| crystal | symmetry | method | remark | direct absorption onset at α = 1 μm⁻¹ [eV] | computed offset of the absorption onset above the band gap [eV] | direct absorption onset at α = 10 μm⁻¹ [eV] | absorption coefficient at 589 nm from direct transitions [per μm] | ideal solar conversion efficiency of a 0.5 micron thick PV cell without phonon-assisted absorption [%] |
|---|---|---|---|---|---|---|---|---|
| monoclinic CrKO$_8$Se$_2$ | C2/m, no. 12 | r²SCAN shifted to the HSE06 gap | - | 4.91 | 0.32 | 6.26 | 0.00 | 0.0 |
| MnV5Cl12 | C2/m | r²SCAN+U+rVV10 shifted to the HSE06 gap | - | 4.17 | 0.23 | 5.41 | 0.00 | 0.0 |
| C3H20Cl2N2O5Pt | P-1 | r²SCAN+rVV10 shifted to the HSE06 gap | - | 4.53 | 0.78 | 5.16 | 0.00 | 0.1 |
| monoclinic F$_5$N$_3$OZr$_4$ | P2$_1$/c, no. 14 | r²SCAN shifted to the HSE06 gap | - | 3.77 | 0.15 | 4.42 | 0.00 | 0.3 |
| Ba₂FHI₂ | P-4m2, no. 115 | r²SCAN+rVV10 shifted to the HSE06 gap | - | 4.70 | 0.16 | 5.12 | 0.00 | 0.0 |
| C19H16AuClN2 | Cc | r²SCAN+rVV10 shifted to the HSE06 gap | - | 3.94 | 0.25 | 3.97 | 0.00 | 0.1 |
| PaBrCl4 | Pnnm | r²SCAN+rVV10 shifted to the HSE06 gap | - | 3.96 | 0.05 | 4.05 | 0.00 | 0.0 |
| orthorhombic Al$_3$DyO$_7$Sr | Cmm2, no. 35 | r²SCAN shifted to the HSE06 gap | 4f levels left out | 6.21 | 0.30 | 7.10 | 0.00 | 0.0 |
| Ac2CuO4 | I4/mmm | r²SCAN shifted to the HSE06 gap | - | 3.34 | 0.16 | 3.48 | 0.00 | 1.9 |
| tetragonal Li$_2$MgO$_4$Ti | I$\bar{4}$m2, no. 119 | r²SCAN shifted to the HSE06 gap | - | 4.32 | 0.84 | 4.85 | 0.00 | 0.1 |
| triclinic C$_9$H$_{10}$NO$_9$Tb | P$\bar{1}$, no. 2 | r²SCAN+rVV10 shifted to the HSE06 gap | 4f levels left out | 3.77 | 0.02 | 3.78 | 0.00 | 0.4 |
| hexagonal Li$_2$O$_2$ | P$\bar{6}$2m, no. 189 | r²SCAN shifted to the HSE06 gap | - | 5.27 | 1.05 | 8.79 | 0.00 | 0.0 |
| monoclinic As$_2$CaK$_2$O$_7$ | P2$_1$/c, no. 14 | r²SCAN shifted to the HSE06 gap | - | 6.17 | 0.41 | 6.80 | 0.00 | 0.0 |
| triclinic C$_{13}$H$_{13}$BrO$_3$S | P$\bar{1}$, no. 2 | r²SCAN+rVV10 shifted to the HSE06 gap | - | 4.40 | 0.03 | 4.47 | 0.00 | 0.0 |
| benitoite-type BaO$_9$Si$_4$ | - | r²SCAN shifted to the HSE06 gap | - | 7.61 | 1.42 | 8.72 | 0.00 | 0.0 |
| monoclinic Ag$_2$F$_6$PdSr | P2$_1$/c, no. 14 | r²SCAN shifted to the HSE06 gap | - | 3.22 | 0.09 | 3.33 | 0.00 | 2.6 |
| KTlCoCl4 | P21/m | r²SCAN+U+rVV10 shifted to the HSE06 gap | - | 4.33 | 0.06 | 5.43 | 0.00 | 0.0 |
| C2H5Cl | P21/c | r²SCAN+rVV10 shifted to the HSE06 gap | - | 7.48 | 0.29 | 8.46 | 0.00 | 0.0 |
| orthorhombic Br$_3$ClCs$_2$Pd | Amm2, no. 38 | r²SCAN+rVV10 shifted to the HSE06 gap | - | 3.68 | 0.82 | 3.91 | 0.00 | 1.0 |
| monoclinic Ca$_2$MgNpO$_6$ | P2$_1$/c, no. 14 | r²SCAN shifted to the HSE06 gap | - | 4.23 | 0.17 | 5.07 | 0.00 | 0.0 |
| monoclinic CaF$_5$Sb | Cc, no. 9 | r²SCAN shifted to the HSE06 gap | - | 6.35 | 0.30 | 6.51 | 0.00 | 0.0 |
| Rb2LiCl3 | Cmcm | r²SCAN+rVV10 shifted to the HSE06 gap | - | 6.71 | 0.13 | 7.69 | 0.00 | 0.0 |
| monoclinic CdCeNa$_2$O$_4$ | P2/m, no. 10 | r²SCAN shifted to the HSE06 gap | - | 3.96 | 0.09 | 4.24 | 0.00 | 0.1 |
| triclinic Br$_8$Li$_2$NpSr | P$\bar{1}$, no. 2 | r²SCAN+rVV10 shifted to the HSE06 gap | - | 3.10 | 0.24 | 4.47 | 0.00 | 3.5 |
| monoclinic BH$_5$NO$_9$P$_2$V | P2$_1$/c, no. 14 | r²SCAN+U shifted to the HSE06 gap | - | 5.27 | 1.84 | 5.65 | 0.00 | 0.2 |
| monoclinic RbS$_2$SeSiTl | C2/m, no. 12 | r²SCAN+rVV10 shifted to the HSE06 gap | - | 3.19 | 0.34 | 3.54 | 0.00 | 2.5 |
| Na3PuBr6 | R3 | r²SCAN+rVV10 shifted to the HSE06 gap | - | 5.39 | 1.91 | 5.46 | 0.00 | 0.1 |
| trigonal Nb$_2$NiO$_6$ | P321, no. 150 | r²SCAN+U shifted to the HSE06 gap | - | 4.02 | 0.18 | 4.29 | 0.00 | 0.0 |
| tetragonal ClOTb | P4/nmm, no. 129 | r²SCAN shifted to the HSE06 gap | 4f levels left out | 7.02 | 0.60 | 7.26 | 0.00 | 0.0 |
| triclinic Cl$_8$PbSn$_2$Zn | P$\bar{1}$, no. 2 | r²SCAN shifted to the HSE06 gap with spin–orbit coupling | - | 3.32 | 0.08 | 3.50 | 0.00 | 2.0 |
| CsNaCeCl6 | P-31c | r²SCAN+rVV10 shifted to the HSE06 gap | - | 3.49 | 0.15 | 3.53 | 0.00 | 1.3 |
| orthorhombic Ga$_2$Na$_2$S$_6$Si | Fdd2, no. 43 | r²SCAN shifted to the HSE06 gap | - | 4.25 | 0.23 | 4.63 | 0.00 | 0.0 |